Computed values

Crystal	Space group	Case	Functional	Remark	Result	experiment
B19 TiPt	Pmma, No. 51	Zr(Ti) defect, 25% Zr substitution	DFT (LDA)	-	D(E) averaged from about 0.4 eV below to about 0.4 eV above EF 0.993 states/eV per atom	-
LaPdAgSn2	P4/nmm	-	HISS	-	D(E) averaged from about 0.2 eV below to about 0.2 eV above EF 0.327 states/eV per atom	-
TiNb2Si6	C222, No. 21	-	MGGAC	-	D(E) averaged from about 0.2 eV below to about 0.2 eV above EF 0.238 states/eV per atom	-
SrCaAg2As2	P-3m1, No. 164	neutral As(Ag) defect, 24-atom simulation cell	DFT-HSE06	-	calculated largest energy gap near the Fermi level 0.425 eV; calculated energy gap between occupied and unoccupied states 0.425 eV	-
HfPdCuSi2(1 0 0)	I-4m2, No. 119	7.5 Å thick film	DFT (LDA)	-	vacuum work function 4.56 eV	-
La2ScPd4Sb3	P-4m2, No. 115	-	vdW-DF-cx	-	D(E) averaged from about 0.4 eV below to about 0.4 eV above EF 0.532 states/eV per atom	-
BaPtAl2(0 0 1)	Cmcm, No. 63	3.7 Å thick film	DFT-r2SCAN	-	D(E) averaged from about 0.2 eV below to about 0.2 eV above EF 0.659 states/eV per atom	-
Mg3MoN4	Pmn21, No. 31	Ga(Mg) defect (site 1 of 2), substitution level 1/12	DFT-r2SCAN	-	total spin magnetic moment of the cell 1 Bohr magnetons; maximum site-projected spin moment 0.238 Bohr magnetons	-
SnZrGe2O7	C2	neutral Ge vacancy, 33-atom cell	DFT (LDA)	-	calculated largest energy gap near the Fermi level 2.002 eV; calculated energy gap between occupied and unoccupied states 2.002 eV	-
RaMn2O3	C2/m	neutral O interstitial, 36-atom cell, from the pure elements	DFT-HSE06	-	ΔEf -0.71 eV	-
ordered Mg0.5Hg0.5Te	Pmn21, No. 31	-	DFT-PBEsol	-	atomic volume 34.0 A^3/atom	-
rock-salt tin monoselenide	-	Be(Sn) defect, substitution level 1/27	DFT-r2SCAN	doubtful: the cells may differ in a second way, such as a distortion that only some of them made, so their differences needn't come from the stated change	calculated largest energy gap near the Fermi level 0.247 eV; calculated energy gap between occupied and unoccupied states 0.247 eV	undoped SnSe (Pnma): band gap = 0.9 eV (indirect)
L12 Pt3In	-	-	r²SCAN+rVV10	-	D(E) averaged from about 0.4 eV below to about 0.4 eV above EF 0.642 states/eV per atom	-
MgCdHgTe3	P-4m2, No. 115	-	DFT-r2SCAN	-	cell length a 4.634 Å; cell parameter along the c axis 19.48 Å	-
La3As2S	P-3m1	(10-10) surface, 11.1 Å film	r²SCAN+SOC	-	vacuum work function 3.37 eV	-
RuRh2(0 0 1)	I4/mmm, No. 139	5.7 Å thick film	r²SCAN+SOC	-	vacuum work function 4.70 eV	-
Ba4CaTe5	R-3m	-	DFT-HSE06	-	calculated minimum direct energy gap 2.779 eV	-
LuPd2Au2	C2/m, No. 12	-	DFT-r2SCAN	-	formation energy -0.69 eV per atom	-
CsNiC2N2Cl	I4/mmm	neutral Ni interstitial, 28-atom cell, from the pure elements	PET-OMat-S (machine-learned potential)	-	ΔEf 1.66 eV	-
LaRhSi2	P21/m, No. 11	neutral Rh(Si) defect (3-fold site), 32-atom simulation cell	DFT-r2SCAN	-	mean outward displacement of first-shell atoms from the defect site 0.101 Å; maximum host-atom displacement Δr_max 0.238 Å	-
Ba2Sr4Te5S	P-1, No. 2	-	DFT-HSE06	-	density ρ 4.734 g/cm3; mean nearest-neighbour distance 3.249 Å; cell length a 8.219 Å; unit-cell edge length b 8.219 Å; cell parameter along the c axis 8.238 Å; average bond length from S to its 6 closest atoms 3.216 Å	-
Fe2PtNi	I4/mmm	Zn substituting for Fe, 1 in 16	N12	doubtful: it includes the strain energy of another functional's geometry	substitution energy -0.38 eV	-
LaGa3	C2/m, No. 12	Zn(Ga) defect (site 3 of 3), substitution level 1/24	DFT-PBEsol	-	D(E) averaged from about 0.4 eV below to about 0.4 eV above EF 0.267 states/eV per atom	-
Mg2GeSi2O8(0 0 1)	C2/m, No. 12	7.6 Å thick film	MS1	-	CBM depth below vacuum 4.08 eV	-